Simulation summary

Q: What does DFT-PBE give for Mg2TeS (P-4m2)?
A: The heat of formation is -1.10 eV/atom.

Task: estimate the DFT-PBEsol result for ordered Sn$_{0.25}$Si$_{0.75}$O$_2$ (P1, triclinic).
Answer: heat of formation -2.43 eV/atom

Task: estimate the DFT-PBEsol result for cubic RbPbBr3 (Pm-3m).
Answer: heat of formation -1.34 eV/atom

Task: estimate the PBE+U result for NaLaMn$_2$F$_8$ (sodium lanthanum manganese fluoride) (I422, tetragonal).
Answer: heat of formation -3.45 eV/atom

Q: What does PET-OMAD-S (machine-learned potential) give for Ge$_{11}$Si$_3$ (Cm, monoclinic)?
A: The heat of formation is 0.01 eV/atom.

Q: What does DFT-PBEsol give for RbAgO (rubidium silver oxide) (P4/nmm, tetragonal)?
A: The heat of formation is -0.26 eV/atom.

Task: estimate the rSCAN result for BiSb$_3$SeTe$_5$ (Cm, monoclinic) (remark: doubtful: it includes the strain energy of another functional's geometry).
Answer: heat of formation -0.10 eV/atom

Task: estimate the DFT-PBEsol result for CoSi (cobalt monosilicide) (Pmmn, orthorhombic).
Answer: heat of formation -0.53 eV/atom
When CoSi (P213) is measured, the formation enthalpy is -100.3 kJ/mol.